Formula & Space group & Case & Theory & Average volume per atom [Å³/atom] \\
\hline
Nb2WCo4Ag & No. 47 & -3% uniaxial strain along [100] & PBEsol & 13 \\